Simulation summary

formula  symmetry  system  functional  remark  result
one Ta adatom on unpassivated Ge(100) with buckled Ge–Ge dimers in a p(2×2) arrangement  -  -  HSE06+D3(BJ)//r2SCAN+rVV10  the same calculation in r2SCAN+rVV10 missed its lab check on metal adatoms; it lies within the top layers, so is no ordinary adatom; the program warned about an electronic state  ΔE_ads from the free atom (negative = exothermic) -6.294 eV
monoclinic hafnium(IV) oxide  P2₁/c  nearest-neighbor C_O–La_Hf pair, O site, CN = 3 (Hf), d_avg = 2.08 Å, M = 1 μB (q = +2), 2 μB (q = +1), metastable at q = +1  DFT (r2SCAN)  it has rearranged away from the named sites; one charge is never the lowest (negative U); a lower electronic state was found; the host also self-traps holes; such values missed their lab check  emission linewidth at 0 K for hole capture by the +1 charge state 0.49 eV
N_O with added F near the a-Al₂O₃/a-InGaZnO₄ interface  -  distance from interface 1 into the amorphous InGaZnO₄: 0.2 Å  hybrid DFT (HSE06)  one site in one model; its depth differs with its charge; this method missed its lab check  Fermi contact coupling of 14N at the atom carrying the most spin, charge state +1 28.2 MHz
sinoite (disilicon dinitride oxide)  -  Hfᵢ center, at the energy minimum of the migration path  hybrid DFT (HSE06)  the supercell may bias an open shell's anisotropy; not checked against measurements  lowest of the three principal elastic dipole components, charge +2, Fermi level pinned to the VBM (positive = lattice dilation) -6.6 eV; P2 (principal elastic dipole components ordered P1 ≤ P2 ≤ P3, positive = expansive), q = +2, EF = E_VBM 1.0 eV; maximum eigenvalue of the elastic dipole tensor Pij for q = +2 and EF = E_VBM (positive = expansive) 8.3 eV
α-cristobalite SiO2(101) with 4.9 single silanols per nm²  -  band of the O-H stretch of hydrogen-bonded OH bonded to Si (the higher in wavenumber of 2 such; one mode per cell) at the reacting site after the step O-H* + SiMe3(NC4H8) → O-SiMe2(NC4H8)* + CH4, 1.6 nm² cell  r2SCAN+rVV10  such values missed their lab check in r2SCAN+rVV10; the product may have lower forms; rough for a hydrogen-bonded group  anharmonic vibrational frequency in the Morse approximation 3330 cm⁻¹
a-GaZnO (Ga:Zn = 5:1)  -  Zn atom (neighbours O at 1.97, 1.98, 1.99, 2.20 and 2.33 Å; nearest metal Ga at 2.90 Å; 4.15 Å from the defect) at an O vacancy with one H 2.5 Å away (charge 0; as H on metal; the missing O was bonded to 2 Ga and 1 Zn; the metals nearest to the vacant site are Ga at 1.7 Å, Ga at 1.8 Å, Zn at 2.4 Å, Ga at 2.9 Å and Ga at 3.1 Å)  DFT (r2SCAN)  a learned potential made the glass; this form is never the stable one in HSE06  local s spin magnetization inside the PAW sphere 0.002 electrons; p component of the local spin magnetization in the PAW sphere 0.002 electrons; spin-up minus spin-down d occupation in the atom's PAW sphere 0.002 electrons
the reaction cyclo[CH(SiI)CHCHCHCH]* → cyclo[CH(Si)CHCHCHCH]* + I* on Si-terminated C49-TiSi2(021) (axes a < c < b)  -  -  optB88-vdW//rev-vdW-DF2  not checked against measurements  ΔE_rxn (species adsorbed separately) -0.40 eV
MgO  Fm-3m  Sc on Mg's site next to Sc on Mg's site, charge +1, spin 1/2, about D2h symmetry  PBEsol on HSE06 geometries  -  total spin-up minus spin-down population of the Mg atoms 0.05 electrons; total spin-up minus spin-down population of the O atoms 0.19 electrons; total spin-up minus spin-down population of the Sc atoms 0.76 electrons
amorphous In-Ga-Zn oxide (In:Ga:Zn = 2:1:3)  -  O atom (bonded to 1 In, 1 Ga and 2 Zn; 2.88 Å from the defect) at an O vacancy holding one H (charge +1; as H on metal; the missing O was bonded to 2 In and 1 Ga; nearest metals In at 2.1 Å, In at 2.3 Å, Ga at 2.7 Å, Zn at 3.0 Å and Ga at 3.2 Å)  HSE06 on r2SCAN geometries  such values missed their lab check; a learned potential made the glass; includes a lasting rearrangement of the glass; the sign means little, as η is near 1  ¹⁷O quadrupole coupling C_Q (eQV_zz/h) -3.42 MHz
N vacancy near the interface of Si₃N₄ on the polar faces of GaN  -  N-face GaN(0001̄)/Si₃N₄, interface no. 2, 6.0 Å on the GaN side  hybrid DFT (HSE06)  one site in one model; shallow levels aren't counted  thermodynamically stable charge state for EF at the GaN valence band maximum 3 e; charge state with the lowest formation energy for EF at the CBM of GaN -1 e
C₃-back-bonded Si dangling bond near the polar-face interfaces of nitrided SiO₂ with 4H-SiC  -  0.7 Å into the 4H-SiC from interface 1, the Si face, (0001), of 4H-SiC against nitrided SiO2, total charge 0, reaction: Si-F + H2O → Si-OH + HF  RPBE  one path at one site in one model; an end point may not be fully relaxed; the path dips below its start; not checked against measurements  forward activation energy 1.24 eV; reaction energy ΔEr (EFS − EIS) -0.54 eV
copper (Cu)  Fm3̄m  ordered substitutional alloy with Ni occupying 1/16 of the Cu sites, neutral Cu₁₅Ni cell of space group Im-3m, uniaxial tension along [110], other stress components relaxed  DFT (r2SCAN)  -  transverse strain along [001] at 1% tensile strain -0.8 %; transverse strain along [001] at 2.5% tensile strain -2.1 %; transverse strain along [001] at 5% tensile strain -4.3 %; transverse strain along [001] at 6.2% tensile strain -5.6 %; transverse strain along [001] at 7.5% tensile strain -6.9 %; transverse strain along [001] at 8.8% tensile strain -8.3 %
atomic F adsorbed on Ru/Si-terminated CsCl-type RuSi(110) precovered with 10.3 F per nm²  -  periodic surface cell of 0.97 square nanometres  rev-vdW-DF2  this method missed its lab check on clean surfaces; the surface itself rearranges; the layer rearranges into a lower form than its reference; an adsorbed state may be short-lived; the search may have missed a lower arrangement of the layer; may include a further rebuilding of the surface; the layer is metastable  binding energy to the surface (negative if bound) -4.31 eV; weakening of adsorption relative to the clean surface (positive if weaker) 0.40 eV
single Na atom adsorbed on Al(111)  -  -  transition-state theory on RPBE with r2SCAN+rVV10's prefactor  the same calculation in r2SCAN+rVV10 missed its lab check on barriers; only a scale, as the barrier is under 3 kT  rate constant k_hop(25 °C) per path, easiest direction 6.9e+11 s⁻¹; rate constant k_hop(100 °C) per path, easiest direction 7.6e+11 s⁻¹; rate constant k_hop(250 °C) per path, easiest direction 8.3e+11 s⁻¹; rate constant k_hop(400 °C) per path, easiest direction 8.8e+11 s⁻¹
elementary step HCOOH* → CHOH* + O* on CH₂CHCH₂-covered Rh(211) with 2.8 preadsorbed CH₂CHCH₂ per nm²  -  periodic surface cell of 1.07 square nanometres  rev-vdW-DF2  not checked against measurements; the layer rearranges into a higher form than its reference, and a lower one may exist  ΔE_rxn (species adsorbed separately) 0.22 eV
oxygen vacancy (V_O) in amorphous indium gallium oxide with In:Ga = 1:2  -  number of atoms: 180, sample index: 4  hybrid DFT (HSE06)  a learned potential made the glass; not checked against measurements; corrected for the glass's own relaxation  long-range Em from the lowest-energy site in the +2 charge state 1.54 eV
gas-phase dissociation Mg(OH)(acac)⁺ → Mg(acac) + OH⁺  -  acac: acetylacetonato  ωB97M-V//ωB97X-D3(BJ)  not checked against measurements  reaction energy for dissociation at 0 K 9.44 eV
thermal ALD of HfSi on Si-terminated HfSi(210) (setting with b < c < a) by sequential exposure to Hf(N(CH₃)₂)4 and then SiH₃CH₃  -  doses: 10 Pa for 2 s then 100 Pa for 10 s, with 5 s purges  a mean-field microkinetic model on rev-vdW-DF2 (worse than guessing on published processes)  this model missed its lab check; growth from the precursor alone may be false; the model has no sink for the precursor's carbon, so any that stays limits growth; saturation is unsure, as dense layers rebuild the surface; no growth of HfSi, with solid C favoured; that may be false, as this functional puts deposition too far uphill; the precursor alone deposits more if its residues can form a compound  net Hf GPC at 300 °C 0.00 atoms/nm²; net Si GPC at 300 °C 0.00 atoms/nm²
Mo(CO)₆(a) → Mo(CO)₅(a) + CO(a) on oxygen-precovered molybdenum (321) at 10.8 O nm⁻²  -  periodic surface cell of 1.67 square nanometres  optB88-vdW//rev-vdW-DF2  the same calculation in rev-vdW-DF2 missed its lab check on clean surfaces' barriers; an adsorbed state may be short-lived; the layer rearranges into a higher form than its reference, and a lower one may exist  activation energy from the adsorbed reactant 0.66 eV
amorphous In-Zn oxide (In:Zn = 5:1)  -  In atom (bonded to 5 O at 2.09 to 2.18 Å), defect-free, quenched sample 3  LAK on r2SCAN geometries  such values missed their lab check, which had only other elements; a learned potential made the glass  ¹¹⁵In quadrupolar coupling constant C_Q 207 MHz
bare Ir(111)  -  band of the Hf-Cl stretch of Cl bonded to Hf (2 modes per cell) at the reacting site after the step HfCl4 → HfCl3* + Cl*, 1.0 nm² cell  rev-vdW-DF2  such values missed their lab check in r2SCAN+rVV10; the product may have lower forms  intensity-weighted average harmonic wavenumber 353 cm⁻¹
B on Si's site with added H near the interface of pseudomorphic Si0.75Ge0.25 on Si(001)  -  0.7 Å into the Si from interface 1  HISS  one site in one model; not checked against measurements  passivation energy ΔE_pass w.r.t. molecular H₂ at EF − E_VBM = Eg/2 in Si₀.₇₅Ge₀.₂₅ (< 0 if exothermic) 0.56 eV
WF₆ adsorbed on an amorphous Si₃N₄ surface carrying 4.3 F and 4.3 NH per nm²  -  coverage 0.86 per nm², reacted: split into WF5 (on N) and F (on Si), 1 W-F bond opened  RPBE-D3//r2SCAN+rVV10  not checked against measurements; one small patch, and a learned potential made the glass; the surface is metastable, as it has a lower form; other products may be lower  E_ads for reactive adsorption from the gas phase (negative if exothermic) -0.86 eV
antipolar orthorhombic (Pbca) HfO2 with Sc on 6.25% of the cation sites and compensating vacancies on 1.56% of the O sites  -  clamped to the polar phase's (111) plane at -3% biaxial strain, in its own lowest orientation, one quasi-random Hf30Sc2O63 cell  DFT (r2SCAN)  not checked against measurements  minimum pseudocubic lattice parameter 4.960 Å; second-longest pseudocubic lattice parameter 5.024 Å; longest cell edge in the pseudocubic setting 5.174 Å
the reaction Ru(CH2CHCHCH2)(PhEt)* → Ru(CH2CHCHCH)(PhEt)* + H* on Ru(0001) precovered with 1.3 PhEt per nm²  -  1.59 nm² cell, PhEt: ethylbenzene  r2SCAN+rVV10//rev-vdW-DF2  the same calculation in rev-vdW-DF2 missed its lab check on clean surfaces' barriers; an adsorbate's ring lies on the surface, and has nearly left its metal  activation energy from the adsorbed reactant 0.26 eV
bare W(110)  -  C atom (bonded to 2 H, N and C, and to W of the surface) of intact adsorbed Hf(NEtMe)4, coverage 0.67 per nm²  RPBE ΔSCF on r2SCAN+rVV10 geometries  its lab check passed, but had no case like this  C 1s binding energy (referenced to the Fermi level, calibrated to one measured line) 285.57 eV
Sc,Cl-codoped polar orthorhombic ZrO₂ (Pca2₁) with Sc on 6.25% of cation sites and Cl on 3.12% of anion sites  -  stress-free, single Zr₃₀Sc₂O₆₂Cl₂ special quasirandom structure, lowest-barrier path found without constraints for polarization reversal in 32 formula units  HSE06 on r2SCAN+rVV10 geometries  not checked against measurements  polarization switching barrier 49.4 meV per formula unit
an antiparallel bilayer of MoGe2N4 in AbBcBbA BaAcAaB stacking  -  sites lettered from the bottom, anions in capitals  HSE06 on r2SCAN+rVV10 geometries  not checked against measurements  E_VBM(Γ) − E_vac (top side) -5.817 eV; projected weight of the highest-energy valence band state on layer 1 from the bottom 50 %; projected weight of the highest-energy valence band state on layer 2 from the bottom 50 %; CB edge position (K point) vs. top vacuum level -4.474 eV; contribution of layer 1 from the bottom to the conduction band minimum 50 %; contribution of layer 2 from the bottom to the conduction band minimum 50 %
clean Si(100)-p(2×2) buckled-dimer surface after addition of 5.1 Br atoms per nm²  -  recoil ejection of SiBr from the surface, 17.2 eV center-of-mass recoil of SiBr along the outward normal, with its Si atom 2.10 Å below the highest atom and 3 Si-Si bonds to the substrate, cell area 1.18 nm², T = 0 K, one trajectory  r2SCAN molecular dynamics  -  upward displacement of the SiBr after 9.43 fs 0.52 Å; upward displacement of the SiBr after 19.32 fs 1.03 Å; upward displacement of the SiBr after 29.53 fs 1.53 Å; upward displacement of the SiBr after 40.14 fs 2.00 Å; upward displacement of the SiBr after 53.14 fs 2.56 Å; upward displacement of the SiBr after 64.96 fs 3.05 Å
HfZrO4  Pc  La on Hf's site next to Ta on Hf's site, polar orthorhombic phase, Hf and Zr in alternate (001) planes, charge +1, spin 1/2, about C1 symmetry, nucleus: Zr with 7 O at 2.01 to 2.33 Å, 2.1 Å from the atom with the most spin  hybrid DFT (HSE06)  a lower, rearranged state exists; the isotropic part is numerically unsure by about 3 MHz; the isotropic part lacks core polarization  A(⁹¹Zr) principal value (smallest in magnitude) 13.4 MHz; intermediate-magnitude principal value of the ⁹¹Zr hyperfine tensor 14.9 MHz; largest-magnitude principal value of the ⁹¹Zr hyperfine tensor 16.9 MHz
anatase (titanium(IV) oxide)  -  substitutional vanadium impurity at the Ti site, spin state with total moment 1 μB for defect charge +2 and 0 μB for defect charge +1  DD-r2SCAN  the same atoms are lower as another defect; the host itself traps this carrier about as well  (+2/+1) defect level above the top of the valence band 0.89 eV; (+2/+1) defect level below the bottom of the conduction band 3.08 eV
SiH₃N(CH₃)₂ on NbSi₂(101̄2) with Si termination and an I precoverage of 5.2 per nm²  -  periodic surface cell of 1.53 square nanometres  r2SCAN+rVV10//rev-vdW-DF2  the same calculation in rev-vdW-DF2 missed its lab check on clean surfaces; an adsorbed state may be short-lived; it may split as it lands; it binds differently on the clean surface  weakening of adsorption relative to the clean surface (positive if weaker) 1.01 eV